Calculated properties

Compound  Case  Functional  Remark  Areal density of contacts from the film's Hf to the electrode's Rh [per nm²]  Shortest length of contacts from the film's Hf to the electrode's Rh [Å]  Mean length of contacts from the film's Hf to the electrode's Rh [Å]
polar o-phase (Pca21) Hf0.5Zr0.5O2 (111) layer between two grounded Rh (111) contacts  6 cation planes thick, ordered alloy, fcc Rh strained to fit the film, abrupt single-domain model, polarization counted from cubic fluorite, with 1/2 O added for each outermost cation at its top interface, polarized toward the top interface, at the interface that the polarization points away from  r2SCAN+rVV10  not checked against measurements  15.5  2.96  3.40